Calculated properties

the reaction CH3CH2OH* → CH3CHOH* + H* on Ru(0001) precovered with 1.3 dmbd per nm², 1.59 nm² cell, dmbd: 2,3-dimethylbutadiene
functional: r²SCAN+rVV10//rev-vdW-DF2
remark: the same calculation in rev-vdW-DF2 missed its lab check on clean surfaces' barriers
forward activation barrier from the adsorbed reactant: 0.77 eV
E_TS − E(separately adsorbed products): 1.00 eV

elementary step CHNH2* → NH2* + CH* on Ti5Si3(0001) with mixed Si/Ti termination
functional: r²SCAN+rVV10//rev-vdW-DF2
remark: the same calculation in rev-vdW-DF2 missed its lab check; run without spin, with rev-vdW-DF2's change with spin added; the program warned about an electronic state
forward activation barrier from the adsorbed reactant: 0.74 eV

SiCl2(a) → SiCl(a) + Cl(a) on Si-terminated Mo3Si(110) predosed to a coverage of 14.8 F atoms/nm², cell cross-section 1.35 nm^2
functional: optB88-vdW//rev-vdW-DF2
remark: the same calculation in rev-vdW-DF2 missed its lab check on clean surfaces' barriers; the surface itself rearranges; the layer rearranges into a lower form than its reference; the layer has a lower arrangement that the search missed; the barrier may be too high, as the path starts above the reactants' lowest state; counts from the reactant's rearranged layer; the top may be too high, as its layer is in a higher form than the reactant's; may include a further rebuilding of the surface; only an estimate, as no saddle converged
forward activation barrier from the adsorbed reactant: 1.29 eV

the reaction CNH2* → NH2* + C* on Mo/Si-terminated tetragonal MoSi2(110)
functional: optB88-vdW//rev-vdW-DF2
remark: the same calculation in rev-vdW-DF2 missed its lab check
forward activation barrier from the adsorbed reactant: 1.21 eV

reaction Si3H8* → SiH3SiH2SiH2* + H* on Si-terminated MnP-type RhSi(011) (axes b < a < c) precovered with 4.4 CH2CHCH2 per nm², cell cross-section 1.58 nm^2
functional: rev-vdW-DF2
remark: this method missed its lab check on clean surfaces' barriers; the layer rearranges into a higher form than its reference, and a lower one may exist
forward activation barrier from the adsorbed reactant: 1.54 eV
TS energy vs. gas-phase reactant: 1.09 eV

the reaction Al(CH3)2Cl* → Al(CH3)Cl* + CH3* on Al/Ni-terminated NiAl(110) precovered with 1.2 iPr-dad per nm², 1.64 nm² cell, iPr-dad: 1,4-diisopropyl-1,4-diazabutadiene
functional: optB88-vdW//rev-vdW-DF2
remark: the same calculation in rev-vdW-DF2 missed its lab check on clean surfaces' barriers
forward activation barrier from the adsorbed reactant: 0.55 eV
TS energy vs. gas-phase reactant: -0.96 eV

reaction Hf(NH2)(Cp)* → Hf(Cp)* + NH2* on Hf/N-terminated HfN(100)
functional: rev-vdW-DF2
remark: this method missed its lab check
forward activation barrier from the adsorbed reactant: 1.47 eV

the reaction Mo(OH)Cl4* → MoCl4* + OH* on Si-terminated Mo5Si3(110)
functional: r²SCAN+rVV10//rev-vdW-DF2
remark: the same calculation in rev-vdW-DF2 missed its lab check
forward activation barrier from the adsorbed reactant: 0.31 eV

RhCl3(ads) → RhCl2(ads) + Cl(ads) on Rh(111) at a H precoverage of 11.9 nm⁻², cell cross-section 1.01 nm^2
functional: r²SCAN+rVV10//rev-vdW-DF2
remark: the same calculation in rev-vdW-DF2 missed its lab check on clean surfaces' barriers; the slab's lower magnetic state isn't used
forward activation barrier from the adsorbed reactant: 0.26 eV
TS energy vs. gas-phase reactant: -3.80 eV

reaction Ir(EtCp)(cod)* → Ir(cod)* + (EtCp)* on Ir(111) precovered with 5.6 CO per nm², 1.61 nm² cell, cod: 1,5-cyclooctadiene
functional: rev-vdW-DF2
remark: this method missed its lab check on clean surfaces' barriers; the barrier may be too high, as the path starts above the reactants' lowest state; DFT didn't follow the whole path
forward activation barrier from the adsorbed reactant: 1.26 eV

reaction SiH3N(CH3)2* → N(CH3)2* + SiH3* on Ru/Si-terminated CsCl-type RuSi(110) precovered with 7.2 Cl per nm², cell cross-section 0.97 nm^2
functional: RPBE//rev-vdW-DF2
remark: the surface itself rearranges; the layer rearranges into a higher form than its reference, and a lower one may exist; the barrier may be too high, as the path starts above the reactants' lowest state; only an estimate, as no saddle converged; the reactant is unbound in this method, so this means little
forward activation barrier from the adsorbed reactant: 3.58 eV

reaction Al(N(CH3)2)(dmap)* → Al(dmap)* + N(CH3)2* on Al/Cu-terminated η2-CuAl(001) (axes b < c < a), dmap: 1-dimethylamino-2-propoxide
functional: r²SCAN+rVV10//rev-vdW-DF2
remark: the same calculation in rev-vdW-DF2 missed its lab check
forward activation barrier from the adsorbed reactant: 1.37 eV

elementary step SiH3N(CH3)2* → N(CH3)2* + SiH3* on the Si-terminated C54-TiSi2(111) slab bearing 13.2 F per nm², cell cross-section 1.36 nm^2
functional: rev-vdW-DF2
remark: this method missed its lab check on clean surfaces' barriers; the surface itself rearranges; the layer rearranges into a lower form than its reference; it may split as it lands; the layer has a lower arrangement that the search missed; the barrier may be too high, as the path starts above the reactants' lowest state; counts from the reactant's rearranged layer; the top may be too high, as its layer is in a higher form than the reactant's; the search may have missed a lower arrangement of the layer; may include a further rebuilding of the surface; the layer is metastable
forward activation barrier from the adsorbed reactant: 1.77 eV

elementary step CH3CH2OH* → CH3CHOH* + H* on C6H6-covered Mo(110) with 1.7 preadsorbed C6H6 per nm², cell cross-section 1.75 nm^2
functional: rev-vdW-DF2
remark: this method missed its lab check on clean surfaces' barriers
forward activation barrier from the adsorbed reactant: 0.60 eV
E_TS − E(separately adsorbed products): 0.99 eV

H2* dissociation to 2 H* on Al3Sc(111) (Al/Sc termination, 6.0 I/nm² precoverage), cell cross-section 1.16 nm^2
functional: rev-vdW-DF2
remark: this method missed its lab check on clean surfaces' barriers
forward activation barrier from the adsorbed reactant: 0.43 eV
E_TS − E(separately adsorbed products): 0.99 eV
TS energy vs. gas-phase reactant: 0.38 eV

HCl* → Cl* + H* on Si-terminated tetragonal WSi2(112) with 8.0 Cl/nm² precoverage, cell cross-section 1.24 nm^2
functional: rev-vdW-DF2
remark: this method missed its lab check on clean surfaces' barriers; the surface itself rearranges; the layer rearranges into a lower form than its reference; the layer has a lower arrangement that the search missed; counts from the reactant's rearranged layer; may include a further rebuilding of the surface
forward activation barrier from the adsorbed reactant: 0.56 eV

Si2H6* → 2 SiH3* at the Ni/Si-terminated NiSi(111) surface covered beforehand by 1.7 CH2CHCH2 per square nanometre, cell cross-section 1.16 nm^2
functional: optB88-vdW//rev-vdW-DF2
remark: the same calculation in rev-vdW-DF2 missed its lab check on clean surfaces' barriers; an adsorbed state may be short-lived; it may split as it lands; the saddle has no imaginary mode on a rigid slab; the surface itself rearranges; an earlier saddle may be higher
forward activation barrier from the adsorbed reactant: 0.22 eV

reaction SiHBr3* → SiBr3* + H* on Si-terminated ZrSi2(021) (axes c < a < b)
functional: rev-vdW-DF2
remark: this method missed its lab check
forward activation barrier from the adsorbed reactant: 0.09 eV
TS energy vs. gas-phase reactant: -0.40 eV

reaction TiCpCl3* → Ti(cyclo[CCHCHCHCH])Cl3* + H* on Al-terminated Al3Ti(110) precovered with 2.9 CH3CH(CH2)CH3 per nm², cell cross-section 1.4 nm^2
functional: optB88-vdW//rev-vdW-DF2
remark: the same calculation in rev-vdW-DF2 missed its lab check on clean surfaces' barriers; the program warned about an electronic state; the layer rearranges into a higher form than its reference, and a lower one may exist; the search may have missed a lower arrangement of the layer
forward activation barrier from the adsorbed reactant: 1.27 eV

decomposition of Al(CH3)2Cl* to Al(CH3)Cl* + CH3* on PF3-covered Al/Co-terminated CoAl(110) at 3.3 PF3/nm², cell cross-section 0.91 nm^2
functional: rev-vdW-DF2
remark: this method missed its lab check on clean surfaces' barriers; an adsorbate has partly split
forward activation barrier from the adsorbed reactant: 0.18 eV

TaI5(a) → TaI4(a) + I(a) on Si-terminated TaSi2(10-12) predosed to a coverage of 13.8 H atoms/nm², cell cross-section 1.53 nm^2
functional: r²SCAN+rVV10//rev-vdW-DF2
remark: the same calculation in rev-vdW-DF2 missed its lab check on clean surfaces' barriers; the surface itself rearranges; the layer rearranges into a higher form than its reference, and a lower one may exist
forward activation barrier from the adsorbed reactant: 0.83 eV
TS energy vs. gas-phase reactant: -0.51 eV

cyclo[C(CH2CH3)(SiH2)CHCHCHCH](ad) → C2H5C5H4(ad) + SiH2(ad) on CoSi2(110) (Co/Si termination)
functional: RPBE//rev-vdW-DF2
forward activation barrier from the adsorbed reactant: 0.57 eV

splitting of chemisorbed AlH(CH3)Cl into adsorbed AlH(CH3) and a chlorine adatom on Al-terminated Ni2Al3(10-11)
functional: r²SCAN+rVV10//rev-vdW-DF2
remark: the same calculation in rev-vdW-DF2 missed its lab check; an earlier saddle may be higher
forward activation barrier from the adsorbed reactant: 0.16 eV
TS energy vs. gas-phase reactant: -2.28 eV

the reaction Ta(CH3)3(NH)Cl2* → Ta(CH3)2(NH)Cl2* + CH3* on N-terminated ε-TaN(10-11)
functional: RPBE//rev-vdW-DF2
forward activation barrier from the adsorbed reactant: 0.05 eV